{"compound": "F-43m ZnS(110) on C2/m Al2O3(100)", "method": "r²SCAN+rVV10 with HSE06 band edges", "valence offset (film less substrate) [eV]": 1.47, "conduction offset (film less substrate) [eV]": -1.76}
{"compound": "orthorhombic Ag3AsS4 (110) on tetragonal HfO2 (101)", "method": "r²SCAN+rVV10 with HSE06 band edges", "valence offset (film less substrate) [eV]": 2.07, "conduction offset (film less substrate) [eV]": -2.65}
{"compound": "cubic CdS (110) on cubic Ge (110), fit 3", "lab value": "the interface of Ge with CdS: valence band offset 1.75 eV (Ge's edge is the higher, (10-10) face, no intralayer, Ge overlayer on CdS, photoemission), conduction band offset 0 eV (in size, amorphous Ge on cleaved CdS, photoemission)", "method": "r²SCAN+rVV10 with HSE06 band edges", "remark": "this method missed its lab check", "valence offset (film less substrate) [eV]": -2.14, "conduction offset (film less substrate) [eV]": -0.70}
{"compound": "anti-Ruddlesden-Popper Ca4P2O (001) on orthorhombic MgB4 (101)", "method": "r²SCAN+rVV10 with HSE06 band edges", "valence offset (film less substrate) [eV]": -1.91, "conduction offset (film less substrate) [eV]": -0.55}